Calculated properties

With DFT-r2SCAN, we obtain for W5MoN6 in No. 156 a density of states within about 0.4 eV of the Fermi energy of 0.641 states/eV per atom. Calculations on a neutral As vacancy in Cs2Cd2AsBi in No. 99 (24 atoms per supercell) with DFT-PBEsol yield a density of states within about 0.4 eV of the Fermi energy of 0.174 states/eV per atom. Calculations on a neutral Ta vacancy (next to 12 Pd) in Ta3Pd7Au2 in No. 139 (24 atoms per supercell) with r2SCAN+rVV10+SOC yield a density of states within about 0.4 eV of the Fermi energy of 0.512 states/eV per atom. With DFT-PBEsol, we obtain for neutral Co on the Al site in kappa-carbide Co3AlC (35 atoms per supercell) a density of states within about 0.4 eV of the Fermi energy of 0.852 states/eV per atom, a spin polarization near the Fermi level of -20.90 %, a total spin moment ms of the cell of 4.791 μB and a largest local magnetic moment (spin contribution) of 2.179 μB. Calculations on a neutral Ta vacancy in TaNb4VN6 in No. 146 (48 atoms per supercell) with r2SCAN+SOC yield a density of states within about 0.4 eV of the Fermi energy of 0.274 states/eV per atom. With DFT-HSE06, we obtain for a neutral vanadium vacancy in Ti3VC2N2 in No. 123 (32 atoms per supercell) a density of states within about 0.4 eV of the Fermi energy of 0.281 states/eV per atom. Calculations on Rh4Zn2SnSi in P4/mmm with DFT-PBEsol yield a density of states within about 0.4 eV of the Fermi energy of 0.321 states/eV per atom. With rMS-RPBEl, we obtain for a neutral La vacancy in LaPdGeP in No. 129 (32 atoms per supercell) a density of states within about 0.4 eV of the Fermi energy of 0.502 states/eV per atom. Calculations on In substituting for Mg in Mg3Pd2AuGa3 in P-62m (1 in 9) with DFT-HSE06 (remark: doubtful) yield a density of states within about 0.4 eV of the Fermi energy of 0.233 states/eV per atom. Calculations on Au6Cu7 in No. 166 with r2SCAN+SOC yield a density of states within about 0.4 eV of the Fermi energy of 0.304 states/eV per atom. With DFT-PBEsol, we obtain for Y substituting for K (site 1 of 2) in K3Ta2PbO9 in No. 164 (1 out of 6) a density of states within about 0.4 eV of the Fermi energy of 0.000 states/eV per atom. Calculations on neutral Mo on the W site in WMoRh2 in No. 139 (32 atoms per supercell) with DFT-r2SCAN yield a density of states within about 0.4 eV of the Fermi energy of 0.563 states/eV per atom. With r2SCAN+SOC, we obtain for Pd substituting for Y (8-fold site) in Mn5Si3-type Y5Si3 (dopant: Pd, 10%) a density of states within about 0.4 eV of the Fermi energy of 0.557 states/eV per atom. Calculations on Pd substituting for Ru in Ru2B3 in No. 194 (dopant: Pd, 25%) with DFT-HSE06 yield a density of states within about 0.4 eV of the Fermi energy of 0.207 states/eV per atom. Calculations on Sc4SSe5 in No. 12 with r2SCAN+SOC (remark: doubtful: the average over energy may be far from the value at the Fermi level itself, and can even change the other way) yield a density of states within about 0.4 eV of the Fermi energy of 0.111 states/eV per atom. With WC, we obtain for Gd substituting for Sc in rock-salt ScS in Fm-3m (1 in 16) a density of states within about 0.4 eV of the Fermi energy of 0.561 states/eV per atom, a spin polarization near the Fermi level of -6.05 %, a total spin moment ms of the cell of 6.577 μB and a largest local magnetic moment (spin contribution) of 6.819 μB. Calculations on Cd4Sn4Se5STe2 in I4mm with DFT-PBEsol yield a density of states within about 0.4 eV of the Fermi energy of 0.210 states/eV per atom and an E_mix (ref. Cd2Sn2Se3Te and Cd2Sn2S3Te, both P4mm) of 3.031 meV/atom. With MS-B86bl, we obtain for Te substituting for Se (site 6 of 7) in Ti2Pt2SSe7 in No. 156 (1 out of 21) a density of states within about 0.4 eV of the Fermi energy of 0.297 states/eV per atom. Calculations on HfZrVS6 in No. 146 with DFT-PBEsol yield a density of states within about 0.4 eV of the Fermi energy of 0.427 states/eV per atom, a spin polarization near the Fermi level of 84.13 % and a largest local magnetic moment (spin contribution) of 1.256 μB. With DFT-HSE06, we obtain for a two-dimensional crystal of PtTa2Se6 a density of states within about 0.4 eV of the Fermi energy of 0.133 states/eV per atom. Calculations on a neutral C interstitial in MgNi in No. 194 (36 atoms per supercell) with r2SCAN+rVV10 yield a density of states within about 0.4 eV of the Fermi energy of 0.603 states/eV per atom. With HSEsol, we obtain for AuCu2GeTe4 in No. 121 a density of states within about 0.4 eV of the Fermi energy of 0.378 states/eV per atom. With rev-vdW-DF2, we obtain for La substituting for W in alpha-WC (1 out of 18) (remark: doubtful: the average over energy may be far from the value at the Fermi level itself, and can even change the other way) a density of states within about 0.4 eV of the Fermi energy of 0.292 states/eV per atom. Calculations on Co substituting for Ir in Y4IrIn in No. 216 (1 out of 4) with DFT-HSE06 yield a density of states within about 0.4 eV of the Fermi energy of 0.621 states/eV per atom.